First-principles data

| Formula | Symmetry | measured | Theory | Remark | Formation enthalpy [eV atom⁻¹] |
|---|---|---|---|---|---|
| AgAuS2 | No. 12 | - | LDA | - | -0.10 |
| KLiF2 | No. 12 | - | LDA | doubtful: it includes the strain energy of another functional's geometry | -2.92 |
| C4BiSbO6 | No. 8 | - | r2SCAN+D4 | doubtful: it includes the strain energy of another functional's geometry | -0.93 |
| chalcopyrite cadmium germanium diarsenide | - | formation enthalpy = -64.8 kJ/mol | SevenNet-0 (machine-learned potential) | - | -0.10 |
| RbBaSb | P63/mmc | - | PBEsol | - | -0.80 |
| BeZn3At8 | C2 | - | r2SCAN+D3(BJ) | - | -0.69 |
| NbZr2C | No. 63 | - | r2SCAN | - | -0.25 |
| Rb2Au6SiGe | No. 160 | - | LDA | - | -0.21 |
| Ag2InGaSe4 | No. 82 | - | revTPSS | doubtful: it includes the strain energy of another functional's geometry | -0.35 |
| rock salt gallium(III) antimonide | - | GaSb (F-43m): formation enthalpy = -41.8 kJ/mol (298 K) | RPA@r2SCAN | - | 0.04 |
| BaCa3Ge8 | R32 | - | PBEsol | - | -0.44 |
| AgSiAs | No. 160 | - | r2SCAN+D4 | - | 0.07 |
| LaBiO2I2 | P4mm | - | HSE06 | - | -2.01 |
| MgZn3O4 | No. 115 | - | PBEsol | - | -1.79 |
| PbHg2ZnSe4 | No. 6 | - | PET-MAD-S 1.6 (machine-learned potential) | - | -0.42 |
| Ca2Co4B4ON | Cmmm | - | LDA | doubtful: it includes the strain energy of another functional's geometry | -0.93 |